anhydrous copper nitroprusside (C5CuFeN6O); PBEsol; highest spin magnetic moment among all atomic sites: 0.627 μ_B